| Formula | Symmetry | System | Theory | Result |
|---|---|---|---|---|
| Ruddlesden–Popper K2SrTa2O7 | - | - | MACE-MPA-0 (machine-learned potential) | formation energy -2.90 eV per atom |
| Mg6MnAs2 | P-62m, hexagonal | +0.75% uniaxial strain along [0001] | TM | net magnetic moment 0.42 μB per atom |
| ordered Ga0.4Al0.3In0.3P0.4Sb0.6 | Cm, monoclinic | - | HSEsol | theoretical band gap 0.57 eV |
| MoZn12 | Im-3 | - | HSE12s | theoretical band gap 0.00 eV |
| Zr2Pt3SSe9 | Cm, monoclinic | - | HSE06+D3 | volume 22.7 Å³ per atom |
| LaAu4Zn3 | P4/mmm, tetragonal | - | PET-OMat-S (machine-learned potential) | formation energy -0.41 eV per atom |
| Zr2Sn3Se10 | C2/m | +1.6% uniaxial strain along [010], other dimensions held | r2SCAN+D3(BJ) | mean distance to the nearest neighbour 2.689 Å; shortest distance from Zr to its first shell of neighbours 2.642 Å; longest distance from Zr to its first shell of neighbours 2.774 Å |
| Pt3Al5 | Cmmm | - | r²SCAN | density 10.27 g/cm³; mean distance to the nearest neighbour 2.642 Å; lattice constant a 7.369 Å; lattice constant b 8.069 Å; lattice constant c 3.918 Å; mean distance from the Al site to its 12 nearest neighbours 2.746 Å |